Computed values

interstitial O in amorphous InGaZnO4, at a site where it rests at charge 0 as a peroxide ion, with O bonded to Ga at 1.96 Å, Zn at 2.07 Å, In at 2.38 Å, and O bonded to Ga at 2.05 Å, Ga at 2.12 Å, In at 2.38 Å by HSE (remark: a learned potential made the glass; not checked against measurements, and a related check on crystals missed; a single hole may be bound too weakly; one site in one model; includes a lasting rearrangement of the glass) => correlation energy U including structural relaxation -0.87 eV